Q: What does PET-OMat-S (machine-learned potential) give for InGa3As2Sb2 in Cm?
A: The ΔHf is -0.18 eV/atom.

Q: What does r2SCAN give for Ti4CN2 in P1 (remark: doubtful)?
A: The ΔHf is -1.45 eV/atom.

Task: estimate the r2SCAN+D3(BJ)-ATM result for Sr4Hf4O11 in Pmm2 (remark: doubtful: it includes the strain energy of another functional's geometry).
Answer: ΔHf -3.51 eV/atom

Q: What does r2SCAN give for MgPb3S2Se2 in R-3m?
A: The ΔHf is -0.86 eV/atom.